Simulation summary

Si(100)-(2×1), with one H on each dimer atom, band of the symmetric Si-O stretch of O bonded to C and Si (mixed with the skeletal bend at CH bonded to two C; the lower in wavenumber of 2 such; one mode per cell) at the reacting site after the step Si-H* + SiPh(OMe)3 → Si-SiPh(OMe)2* + MeOH, 1.2 nm² cell by r2SCAN+rVV10 (remark: the product may have lower forms) => ω_harm 692 cm-1, ω_harm (D in place of H) 668 cm-1
surface reaction Si3H8* → SiH3SiH2SiH2* + H* on the (110) face of CsCl-type RuSi with mixed Ru–Si termination and 2.1 preadsorbed C(CH2)3 per nm², 0.97 nm² cell, tmm: trimethylenemethane by harmonic transition-state theory on optB88-vdW//rev-vdW-DF2 (remark: the same calculation in rev-vdW-DF2 missed its lab check on clean surfaces' barriers) => log10 of the reactive sticking coefficient at 300 °C, neglecting site blocking by the layer 0.0
zinc-blende gallium arsenide, arsenic-site carbon next to arsenic on the gallium site, charge -1, atom: As with 1 C at 2.05 Å and 3 As at 2.64 to 2.72 Å, part of the defect by PBEsol ΔSCF on r2SCAN geometries (remark: such values missed their lab check; one k-point can split like atoms by about 0.3 eV; less sure, as charge may have moved towards the hole) => ΔEB(As 3d) relative to the perfect crystal 0.47 eV
a-In–Ga–Zn–O with cation ratio In:Ga:Zn = 2:1:3, O atom (bonded to 1 In and 3 Zn; 2.81 Å from the defect) at interstitial H (charge +1; as a hydroxyl; nearest metals In at 2.4 Å, Zn at 2.4 Å, Zn at 2.5 Å, Zn at 2.6 Å and Zn at 2.7 Å) by HSE06 on r2SCAN geometries (remark: such values missed their lab check; a learned potential made the glass) => oxygen-17 quadrupolar coupling C_Q 3.25 MHz